{"compound": "hexagonal IrAl3", "space_group": "No. 194", "system": "Na3As-type crystal, [1-100] shear loading on (11-20), cell otherwise free to relax", "method": "GGA-PBEsol", "true shear stress (at 1.4% shear strain) [GPa]": 0.37, "true shear stress (at 3.5% shear strain) [GPa]": 1.06, "true shear stress (at 7% shear strain) [GPa]": 2.45, "true shear stress (at 10.5% shear strain) [GPa]": 3.49, "true shear stress (at 14% shear strain) [GPa]": 5.00, "true shear stress (at 17.1% shear strain) [GPa]": 6.25}
{"compound": "tetragonal TiO2", "space_group": "No. 136", "system": "rutile-type structure, shear on (001) along [010], other stresses relaxed", "method": "GGA-PBEsol", "remark": "past the first instability in r2SCAN", "true shear stress (at 24.5% shear strain) [GPa]": 27.6, "true shear stress (at 28% shear strain) [GPa]": 30.6, "true shear stress (at 29.8% shear strain) [GPa]": 31.7, "true shear stress (at 30.8% shear strain) [GPa]": 32.1, "true shear stress (at 31.5% shear strain) [GPa]": 31.9, "true shear stress (at 32.4% shear strain) [GPa]": 31.3}